DFT results

r2SCAN predicts that the (0001) WOs$_9$ surface [P6$_3$/mmc] has a surface energy of 3.03 J/m².
r2SCAN predicts that the (1 1 0) KPb$_4$B$_3$N$_6$ surface [Im$\bar{3}$m] (remark: perhaps lowered by a distortion) has a surface energy of 0.18 J/m².
r2SCAN+rVV10 predicts that the (10-10) surface of AlAsO4 [P-62c] has a surface energy of 0.08 J/m².
r2SCAN predicts that the (011) surface of La11CoNiSb10Te [P1] has a surface energy of 0.86 J/m².
PBEsol gives the (1 1 0) LuCoC surface [P2$_1$/c] (NSP calculation) a surface energy of 1.81 J/m².
PBEsol predicts that the (10$\bar{1}$2) ZrTiVMn$_3$ surface [P6$_3$mc] (NSP calculation) has a surface energy of 3.01 J/m².
r2SCAN predicts that the (0 0 1) FeBeSi surface [P4/nmm] (NSP calculation) has a surface energy of 2.18 J/m².
r2SCAN+rVV10 gives the (0 1 1) InSn$_2$Sb surface [Pmmn] a surface energy of 0.69 J/m².
r2SCAN predicts that the (1 1 0) Co$_5$Al$_4$Si surface [P4/mmm] has a surface energy of 2.13 J/m².
r2SCAN predicts that the (3 1 1) full-Heusler Fe$_2$TiSi surface (NSP calculation) has a surface energy of 3.68 J/m².
r2SCAN gives the (10$\bar{1}$0) CrAs surface [P6$_3$/mmc] a surface energy of 1.39 J/m².
r2SCAN predicts that the (1 1 2) Cu$_2$GeTeSe$_2$ surface [Imm2] has a surface energy of 0.40 J/m².